According to HSE06 hybrid DFT, an N vacancy near the interface of Si3N4 on the polar faces of GaN (6.0 Å into the GaN from interface 2, the N face, (000-1), of GaN against Si3N4, at a site bonded to 4 Ga) (remark: one site in one model) has a shortest distance across the vacancy, Ga-Ga (charge state +3) of 3.85 Å.